- amorphous Si3N4 with 4.3 NH2 and 4.3 NH per nm², reaction N-H* + Ru(tmm)(CO)3 → N-Ru(CO)3(tmm·H)* (Ru(tmm)(CO)3 = tricarbonyl(trimethylenemethane)ruthenium) at a full inhibitor layer of 2,2,6,6-tetramethyl-3,5-heptanedione (enol) (bound by Hthd + NH2* → C11H19O2* + NH3; 1.7 per nm²), 1.16 nm² cell: ωB97M-V//r²SCAN+rVV10 (remark: not checked against measurements; from a constrained structure, not a true saddle; its edge-sharing tetrahedra may be unusually reactive; one patch of a glass that a learned potential made; the slab has a lower form) TS energy relative to separated reactants 3.73 eV, activation barrier relative to the adsorbed state 4.32 eV, ETS(inhibited) − ETS(uninhibited), each at its best site 3.18 eV
- clean (0001) facet of Ru, reaction Ru(chd)(CO)3 → Ru(chd)(CO)2* + CO* (Ru(chd)(CO)3 = tricarbonyl(1,3-cyclohexadiene)ruthenium) at a full inhibitor layer of butylphosphonic acid (bound by BuPO3H2 → PC4H10O3* + ½ H2; 5.7 per nm²), surface cell area 1.57 nm²: rev-vdW-DF2//r²SCAN+rVV10 (remark: not checked against measurements; a surface atom is drawn up, over an unknown barrier; other bonds change too; the reference layer relaxed to a lower form; the top may be a constrained point on the way into the layer) TS energy relative to separated reactants 5.87 eV, ETS(inhibited) − ETS(uninhibited), each at its best site 9.30 eV
- bare Mo(110), reaction Hf(NMe2)4 → C8H23HfN4* + H* (by C-H scission; Hf(NMe2)4 = tetrakis(dimethylamido)hafnium) at a full inhibitor layer of (dimethylamino)trimethylsilane (bound by SiMe3(NMe2) → SiC5H14N* + ½ H2; 2.0 per nm²), less one molecule per cell,, 1.54 nm² cell: r²SCAN+rVV10 (remark: not checked against measurements) TS energy relative to separated reactants -2.16 eV, activation barrier relative to the adsorbed state 0.32 eV, ETS(inhibited) − ETS(uninhibited), each at its best site 1.09 eV, reaction energy to the adsorbed products, relative to the separated reactants -2.88 eV
- amorphous HfO2 with 6.7 OH/nm², reaction [C3H7O]* + HfCp(NMe2)3 → NMe2* + [C3H7O]Hf(C5H5)(NMe2)2 (HfCp(NMe2)3 = (cyclopentadienyl)tris(dimethylamido)hafnium) at a full inhibitor layer of isopropanol (bound by iPrOH + OH* → C3H7O* + H2O; 5.0 per nm²), surface cell area 1.19 nm²: r²SCAN+rVV10 (remark: not checked against measurements; from a constrained structure, not a true saddle; one patch of a glass that a learned potential made) TS energy relative to separated reactants 4.13 eV, activation barrier relative to the adsorbed state 4.90 eV
- organosilicate glass (SiCOH) with one methyl group to each Si (modelled as Si22C22O33H66), reaction Si-O + HCl → Si-Cl + H-O of one molecule with one Si-O bond, mean over 3 typical bonds: PBE0-D3(BJ) on r²SCAN+rVV10 geometries (remark: barely checked against measurements; the glass is a bond-switching model; probably about 0.2 eV too low, to judge by coupled cluster on molecules) TS energy (relative to the isolated molecule and bare glass) 1.29 eV, activation energy relative to the molecule's lowest-energy state next to the bond 1.62 eV
- bare (100) face of TiN, reaction [C6H4N3]* + MoO2Cl2 → Cl* + [C6H4N3]MoO2Cl* at a full inhibitor layer of benzotriazole (bound by benzotriazole → C6H4N3* + ½ H2; 5.0 per nm²), less one molecule per cell,, surface cell area 1.78 nm²: optB88-vdW//r²SCAN+rVV10 (remark: not checked against measurements; an unconfirmed saddle) TS energy relative to separated reactants 1.15 eV
- α-cristobalite SiO2(101) with 4.9 single Si-OH groups per nm², reaction O-H* + Mn(EtCp)2 → O-Mn(EtCp)* + EtCpH (first ligand exchange), 1.63 nm² supercell: HSE06-D3(BJ)//r²SCAN+rVV10 (remark: r2SCAN+rVV10 missed its lab check on barriers; a higher saddle may lie on the way; a spin crossing wasn't calculated; the gas's spin state is unsure) transition state energy with respect to the isolated reactants -0.78 eV
- amorphous Al2O3 with 7.2 OH/nm², reaction [C4H10O3P]* + Ru(tmm)(CO)3 → [C4H10O3P]Ru(tmm)(CO)2* + CO (Ru(tmm)(CO)3 = tricarbonyl(trimethylenemethane)ruthenium) at a full inhibitor layer of butylphosphonic acid (bound by BuPO3H2 + OH* → PC4H10O3* + H2O; 5.4 per nm²), less one molecule per cell,, surface cell area 1.11 nm²: rev-vdW-DF2//r²SCAN+rVV10 (remark: not checked against measurements; one patch of a glass that a learned potential made; the reference layer relaxed to a lower form; the slab has a lower form) TS energy relative to separated reactants 1.20 eV, activation barrier relative to the adsorbed state 1.73 eV, reaction energy to the adsorbed products, relative to the separated reactants 1.06 eV, ΔE, separated reactants → separated products 1.33 eV
- hydrogenated amorphous silicon nitride (SiN:H) with 20% H (modelled as Si44N62H26), reaction Si-H + HBr → Si-Br + H2 of one molecule with one Si-H bond, at one 1.47 Å bond picked as typical, with the attacked Si bonded to 1 H and 3 N, and the leaving H to 1 Si: r²SCAN on r²SCAN+rVV10 geometries (remark: barely checked against measurements; the glass is a bond-switching model; probably about 0.2 eV too low, to judge by coupled cluster on molecules; the highest of 2 saddles) TS energy (relative to the isolated molecule and bare glass) 1.76 eV, activation energy relative to the molecule's lowest-energy state next to the bond 0.82 eV
- chlorine-terminated Si(001)-2×1 surface, reaction SiH2(g) + Cl* → SiH2Cl* (insertion in a surface bond) at a surface Ge atom next to Ge, 2.36 nm² supercell: RPBE//r²SCAN+rVV10 (remark: not checked against measurements; a lower path may exist; a structure isn't fully relaxed) transition state energy with respect to the isolated reactants -0.99 eV
- ZrO2 (amorphous), reaction Zr-O + H2 → Zr-H + H-O of one molecule with one Zr-O bond, on average for 3 bonds taken as representative: r²SCAN+rVV10 (remark: barely checked against measurements; a learned potential made the glass; probably about 0.2 eV too low, to judge by coupled cluster on molecules; the search is unsure in glasses with a metal; at some sites the attacked bond doesn't fully break) TS energy (relative to the isolated molecule and bare glass) 2.24 eV
- bare Cu(111), reaction HfCl4 → HfCl3* + Cl* at a full inhibitor layer of 1-octanethiol (bound by OctSH → C8H17S* + ½ H2; 6.1 per nm²), 1.48 nm² cell: r²SCAN+rVV10 (remark: not checked against measurements; from a constrained structure, not a true saddle; the inhibitors move aside, over an unknown barrier) TS energy relative to separated reactants 2.99 eV, activation barrier relative to the adsorbed state 3.28 eV, ETS(inhibited) − ETS(uninhibited), each at its best site 4.10 eV